PBEsol gives the migration of a substitutional Ge impurity atom into a neighboring V_Mo in molybdenum (Im-3m, No. 229) (jump vector (0.5, 0.5, 0.5) in fractional coordinates, jump length 2.73 Å) (remark: not checked against measurements) a saddle-point energy relative to the initial state of 0.30 eV.

RPBE gives the jump of one solute Ga atom into a neighboring Nb vacancy in Nb (Im-3m) (2.86 Å jump with fractional vector 0.5, 0.5, 0.5) (remark: not checked against measurements) a saddle-point energy relative to the initial state of 0.60 eV.

PBEsol gives the migration of a substitutional In impurity atom into a neighboring V_W in tungsten (Im-3m, No. 229) (jump vector (0.5, 0.5, 0.5) in fractional coordinates, jump length 2.74 Å) (remark: not checked against measurements) a saddle-point energy relative to the initial state of 0.44 eV.

r²SCAN predicts that the migration of a substitutional Fe impurity atom into a neighboring V_Ta in tantalum (Im-3m, No. 229) (jump vector (0.5, 0.5, 0.5) in fractional coordinates, jump length 2.86 Å) (remark: not checked against measurements) has a saddle-point energy relative to the initial state of 0.82 eV.

PBEsol gives the vacancy-mediated Cu self-diffusion jump in AlCu3 (Pmmn, No. 59) (hop between symmetry-related 4e Cu sites 2.56 Å apart, Δr = (-0.5, 0, -0.33) in crystal coordinates, a < b setting) (remark: not checked against measurements) a saddle-point energy relative to the initial state of 0.84 eV.

PBEsol gives the migration of a substitutional In impurity atom into a neighboring V_Ir in iridium (Fm-3m, No. 225) (jump vector (0, 0.5, 0.5) in fractional coordinates, jump length 2.72 Å) (remark: not checked against measurements) a saddle-point energy relative to the initial state of 0.75 eV.

r²SCAN gives the jump of one host Si atom into a neighboring Si vacancy in Pd2Si (P-62m) (3.5 Å jump with fractional vector 0, 0, 1, from the 1b Si site to an equivalent one) (remark: not checked against measurements; the crystal distorts easily, so it may depend on the cell; may depend on the cell's size; another atom leaves its site on the way) a saddle-point energy relative to the initial state of 2.36 eV.

r²SCAN gives the vacancy-mediated Si self-diffusion jump in pentatungsten trisilicide (I4/mcm, No. 140) (jump from Si Wyckoff position 4a to a symmetry-equivalent site, length 2.47 Å, fractional displacement (0, 0, -0.5)) (remark: not checked against measurements) a saddle-point energy relative to the initial state of 1.24 eV.

RPBE predicts that the vacancy-mediated Pt self-diffusion jump in diplatinum silicide (I4/mmm, No. 139) (jump vector (-0.5, 0.5, 0) in fractional coordinates, jump length 2.79 Å) (remark: not checked against measurements; the jump passes through an intermediate minimum) has a saddle-point energy relative to the initial state of 1.10 eV.

r²SCAN predicts that the vacancy-mediated Ca self-diffusion jump in calcium monosilicide (Cmcm, No. 63) (jump vector (-0.5, -0.22, -0.5) in fractional coordinates, jump length 3.83 Å) (remark: not checked against measurements) has a saddle-point energy relative to the initial state of 1.26 eV.

RPBE predicts that the vacancy-mediated Si self-diffusion jump in zirconium disilicide (Cmcm, No. 63) (migration path of length 3.48 Å and fractional vector [-0.5, 0.2, 0], initial site Si 4c with closest neighbor Si at 2.39 Å, final site Si 4c with closest neighbor Si at 2.60 Å) (remark: not checked against measurements) has a saddle-point energy relative to the initial state of 1.08 eV and a reverse barrier height E_b(reverse) of 1.48 eV.

RPBE predicts that the vacancy-mediated Ru self-diffusion jump in ruthenium (P63/mmc, No. 194) (jump vector (0.33, 0.67, 0.5) in fractional coordinates, jump length 2.64 Å) (remark: not checked against measurements) has a saddle-point energy relative to the initial state of 2.18 eV.

RPBE gives the migration of a substitutional Sb impurity atom into a neighboring V_Al in aluminum (Fm-3m, No. 225) (jump vector (0, 0.5, 0.5) in fractional coordinates, jump length 2.83 Å) (remark: not checked against measurements) a saddle-point energy relative to the initial state of 0.27 eV.

RPBE predicts that the migration of a substitutional Ta impurity atom into a neighboring V_Ag in silver (Fm-3m, No. 225) (jump vector (0, 0.5, 0.5) in fractional coordinates, jump length 2.9 Å) (remark: not checked against measurements; not relaxed in its magnetic state) has a saddle-point energy relative to the initial state of 0.84 eV.

RPBE predicts that the migration of a substitutional Co impurity atom into a neighboring V_Au in gold (Fm-3m, No. 225) (jump vector (0, 0.5, 0.5) in fractional coordinates, jump length 2.92 Å) (remark: not checked against measurements) has a saddle-point energy relative to the initial state of 0.52 eV.

PBEsol predicts that the vacancy-mediated Ir self-diffusion jump in iridium monosilicide (Pnma, No. 62) (jump vector (0, -0.5, -0.41) in fractional coordinates, jump length 3.04 Å) (remark: not checked against measurements; the crystal distorts easily, so it may depend on the cell; may depend on the cell's size) has a saddle-point energy relative to the initial state of 2.28 eV.